DFT-r2SCAN predicts that a (001)-oriented surface of tetragonal ScPd5Te in P4/mmm has a vacuum work function of 5.05 eV.